Computed values

r²SCAN predicts that ZrN (space group Fm-3m) (under a constant hydrostatic pressure of 8 GPa, in shear on (110) along [1-10], other stresses relaxed, stress and strain counted from the hydrostatic state) (remark: not checked against measurements; approximate; only a few wavevectors were tested) has a σ_true at first loss of stability (by phonon softening) of 26.2 GPa and an engineering shear strain γ at first instability of 12.0 %.

r²SCAN predicts that Ti2AlC (space group P63/mmc) (MAX-phase structure, in tension along [10-10], other stresses relaxed) (remark: not checked against measurements; approximate; only a few wavevectors were tested) has a σ_true at first loss of stability (by phonon softening) of 27.9 GPa and a tensile engineering strain at first instability of 14.2 %.

r²SCAN gives hafnium monocarbide (space group Fm-3m, cubic) (under uniaxial tension along [111], all other stress components relaxed) (remark: not checked against measurements; approximate; only a few wavevectors were tested) a σ_true at first loss of stability (by phonon softening) of 63.5 GPa and a tensile engineering strain at first instability of 16.3 %.

r²SCAN predicts that tungsten (space group Pm-3n, cubic) (A15-type, sheared along [110] on the (001) plane, remaining stresses relaxed to zero) (remark: not checked against measurements; approximate; only a few wavevectors were tested) has a σ_true at first loss of stability (by phonon softening) of 21.3 GPa and an engineering shear strain γ at first instability of 26.1 %.